Calculated properties

When AlEt3 adsorbed on fluorinated rutile TiO2(110), with 5.2 terminal F and 5.2 bridging F per nm² (0.87 intact molecules per nm²) is calculated with HSE06-D3//r2SCAN+rVV10 (remark: not checked against measurements; the program warned about an electronic state; the gap nearly closes, so it's sensitive to the cell and method; depends on the slab's thickness; counts from the monomer, though the vapour can be largely dimers; the surface is metastable, as it has a lower form; at best metastable, as a reacted form is lower in r2SCAN+rVV10), the E$_{slab}$+ads − E$_{slab}$ − E$_{ads}$,free is -0.60 eV.
We ran TASK on r2SCAN geometries on cubic BN (F-43m) with Mg on 3.12% of the B sites (2.7×10²¹ cm⁻³) (periodic array of neutral dopants, at the undoped r2SCAN lattice, no spin-orbit coupling) (remark: not checked against measurements; its carriers are neither clearly free nor bound; the valence band edge is ill-defined) and found that its calculated mean energy of the in-gap dopant band (minority spin, VBM = 0) is 0.12 eV, its calculated offset from the valence band maximum to the lower edge of the minority-spin in-gap dopant band is -0.01 eV, its calculated minority-spin in-gap impurity band maximum above the valence band edge is 0.33 eV, its filling fraction of the minority-spin dopant-induced band in the bandgap is 55 %, its projection of the spin-down (minority) in-gap impurity band onto the Mg atom is 4 % and its projection of the spin-down (minority) in-gap impurity band onto the atoms adjacent to Mg is 39 %.
When the band of the Si-O stretch of OH bonded to Ru and Si (one mode per cell) at the reacting site before the step O-H* + O-Ru(EtCp)* → (O)2Ru* + EtCpH (earlier: Ru(EtCp)(dmpd) binds at O-H and loses dmpd as Hdmpd; dmpd = 2,4-dimethylpentadienyl) on a-SiO$_2$ surface at a coverage of 4.1 OH/nm² (1.5 nm² surface cell) is calculated with r2SCAN+rVV10 (remark: one small patch, and a learned potential made the glass), the mean bond length ⟨r⟩ of the stretching bonds is 1.656 Å, the Cartesian interatomic force constant along the bond is 21.2 eV/Å² and the contribution of the assigned motion to the band is 72 %.
When a short-circuited Ir(111)/Hf$_{0.5}$Zr$_{0.5}$O$_2$(111)/Ir(111) capacitor with the film in the ferroelectric Pca2_1 phase (6 cation planes thick, ordered alloy, fcc Ir strained to fit the film, abrupt single-domain model, polarization counted from cubic fluorite, with 1 O added for each outermost cation at its top interface, polarized away from the top interface) is calculated with LDA on r2SCAN+rVV10 geometries (remark: not checked against measurements), the Δ(E$_{CBM}$ − E$_F$) at the top interface relative to the stoichiometric termination is 0.98 eV.
When a Zn atom (bonded to 4 O at 1.93 to 2.00 Å) in amorphous phase of In-Ga-Zn-O with 5:1:6 cation stoichiometry (sample 5, generated by quenching, no defect introduced) is calculated with r2SCAN with semicore states (remark: such values missed their lab check; a learned potential made the glass), the C_Q (e²qQ/h) of ⁶⁷Zn is 10.5 MHz.
We ran r2SCAN on vacancy-mediated vanadium diffusion in IrAl (space group Pm-3m) (substituting for Ir, as a complex with a vacant Ir site) (remark: this method missed its lab check; the ideal crystal is unstable in this method; an upper bound) and found that its activation energy of diffusion at a fixed vacancy concentration is 5.15 eV.
We ran RPBE//rev-vdW-DF2 on the reaction SiBr* → Br* + Si* on Si-terminated Mo5Si3(110) (remark: not checked against measurements) and found that its reaction energy for separately adsorbed reactants and products is -0.10 eV.
When a Zn atom (bonded to 4 O; 3.83 Å from the defect) at interstitial H (charge +1; as a hydroxyl; nearest metals In at 2.6 Å, In at 2.7 Å, In at 2.8 Å, Zn at 3.0 Å and In at 3.1 Å) in amorphous In-Zn-O with In:Zn = 1:1 is calculated with LAK on r2SCAN geometries (remark: such values missed their lab check; a learned potential made the glass), the C_Q (e²qQ/h) of ⁶⁷Zn is -26.0 MHz.
When Co(CO)3(NO) adsorbed on Si-terminated CoSi2(111) precovered with 5.4 CH3 per nm² (1.12 nm² cell) is calculated with rev-vdW-DF2 (remark: the surface itself rearranges), the shortest bond from adsorbate Co to surface Co is 2.71 Å, the shortest interfacial Co–Si bond, adsorbate Co to surface Si is 2.74 Å, the shortest interfacial C–Si bond, adsorbate C to surface Si is 1.97 Å, the shortest interfacial N–Si bond, adsorbate N to surface Si is 1.80 Å, the longest cobalt-carbon bond length in the adsorbate is 1.92 Å and the longest carbon-oxygen bond length in the adsorbate is 1.19 Å.
We ran RPBE//rev-vdW-DF2 on surface decomposition of CH$_3$N(CH$_3$)CH$_2$CH$_2$* to CH$_3$N(CH$_3$)CHCH$_2$* + H* on the Al termination of Ni$_2$Al$_3$(10-11) (remark: the barrier may be too low, as DFT didn't follow the whole path) and found that its energy barrier for the surface reaction from the adsorbed initial state is 1.08 eV.
When β-Ga$_2$O$_3$ (space group C2/m) doped with 1.6×10²¹ cm⁻³ Te (4.17% substitution on the Ga sublattice) (neutral impurity under periodic boundary conditions, site surrounded by 6 O, site-symmetry group m (C$_s$), cell held at the undoped r2SCAN lattice, without spin-orbit coupling) is calculated with HSE06 on r2SCAN geometries (remark: not checked against measurements; another form is close in energy, and other methods may prefer it), the mean energy of the lowest minority-spin Te p level in the conduction band (above the valence band edge) is 5.62 eV, the bottom of the lowest minority-spin Te p level in the conduction band (above the valence band edge) is 5.50 eV, the top of the lowest minority-spin Te p level in the conduction band (above the valence band edge) is 5.73 eV, the filling of the lowest minority-spin Te p level in the conduction band is 0.0 % and the share on Te of the lowest minority-spin Te p level in the conduction band is 45 %.
We ran HSE06 on r2SCAN geometries on an O atom (bonded to 1 In and 2 Ga; 2.66 Å from the defect) at an O vacancy holding two H (charge 0; as two H on metals; the missing O was bonded to 2 In and 1 Ga; nearest metals Ga at 1.9 Å, Ga at 2.7 Å, In at 2.9 Å, Ga at 3.2 Å and In at 3.3 Å) in amorphous In-Ga oxide (In:Ga = 1:2) (remark: such values missed their lab check; a learned potential made the glass) and found that its ¹⁷O quadrupole coupling constant (C_Q) is 5.44 MHz.
When the etch step *OH + *OH → *O + H2O(g) (H2O forming from OH and a neighbouring OH; once the site has reacted with 2 HBr) on bare monoclinic ZrO2(001) (1.07 nm² cell) is calculated with r2SCAN+rVV10 (remark: not checked against measurements; a higher saddle may lie on the way; the initial surface may have a lower form; the product is barely a minimum; the saddle covers only a later part of the step; the saddle covers only part of the step; the surface is metastable, as it has a lower form), the reverse activation barrier relative to the adsorbed products is 0.00 eV.
When monolayer GaS on a polar monolayer of α-In2Se3-type Ga2Te3 (2×2 on √3×√3 cells, rotated by 30°, the polar layer strained to fit, as the polar layer's dipole switches from away from GaS to toward it) is calculated with r2SCAN+rVV10 (remark: not checked against measurements), the total-energy change per area, ΔE$_{tot}$/A is 0.58 meV/Å², the electrostatic potential step change, top minus bottom vacuum is 1.664 V and the change in the mean on-site electrostatic potential of GaS referenced to that of the polar layer is 0.811 V.
When randomly distributed substitutional Sn on Si sites in TiSi$_2$ (titanium disilicide) (space group Fddd) (18% of Si sites, equivalent to 11.9 per 100 total lattice sites, no thermal vibrations, isotropic average) is calculated with r2SCAN + Kubo-Greenwood on PBEsol geometries (remark: over 15% unsure, as the sampled cells differ), the ρ$_{res}$ is 20.1 μΩ cm and the residual resistivity per unit defect concentration is 1.7 μΩ cm per % of sites.
We ran HSE06 on a tin vacancy in rutile tin dioxide (total magnetization (μB): 1 for q = -3, 0 for q = -4) (remark: an unsure charge correction) and found that its mass-weighted structural difference ΔQ = (Σ m$_i$ ΔR_i²)^½ between charge states -3 and -4 is 3.03 amu^½ Å and its ΔR$_{max}$ between charge states -3 and -4 is 0.22 Å.